At the GW (G₀W₀@r²SCAN) level, Ba4SbTe2Br (space group I4/mmm, No. 139) shows a calculated lowest direct band-gap energy E_dir of 1.568 eV.
At the HISS level, La2LuScO6 (space group P-6m2) shows a calculated lowest direct band-gap energy E_dir of 5.770 eV.
At the HISS level, a (11-20) film of PbSnTe2 (about 9 Å thick ({110} on the underlying cubic axes)) shows a calculated lowest direct band-gap energy E_dir of 1.136 eV.
At the r²SCAN level, Al5P3AsSb (space group R3m, No. 160) shows a calculated lowest direct band-gap energy E_dir of 1.155 eV.